DFT results

When the band of the Si-H stretch of SiH bonded to three Si (one mode per cell) at the reacting site before the step Si-H* + HfCl4 → Si-HfCl3* + HCl on Si(110):H with one H on every atop site (lateral cell size 1.3 nm²) is calculated with r²SCAN+rVV10, the harmonic wavenumber is 2145 cm-1, the anharmonic wavenumber (Morse estimate) is 2065 cm-1 and the harmonic wavenumber with D in place of H is 1542 cm-1.
When a N(O)-Sn(Si) pair in low quartz (SiO2) (charge 0, C1 symmetry, local vibrational mode: the only one, mainly a stretch of Si-N, in a phonon gap) is calculated with RPBE at r²SCAN's lattice (remark: its lab check passed, but had no case like this), the harmonic wavenumber is 905 cm-1.